Simulation summary

MACE-MPA-0 (machine-learned potential) run on HfTiC (Cmmm) finished: incompressibility = 182 GPa
PET-MAD-S 1.6 (machine-learned potential) run on K5Ba2Sb3 (I4/mmm) finished: incompressibility = 15 GPa